First-principles data

Task: estimate the r2SCAN on HSE06 geometries result for the C-H pair (C_N–H_i) in beta-trisilicon tetranitride (charge -1, spin 1/2, on the N site with 3 Si at a mean 1.74 Å, about Cs symmetry, nucleus: N with 3 Si at 1.71 to 1.74 Å, 1.74 Å from the atom with the most spin, mean of 2 alike, the higher in isotropic coupling's size of 2 such) (remark: this charge is never the stable one; in a test radical the isotropic part was over 25% off the all-electron value).
Answer: ¹⁴N Fermi contact hyperfine constant 44.9 MHz and dipolar hyperfine coupling T of ¹⁴N (A∥ = A_iso + 2T) 1.61 MHz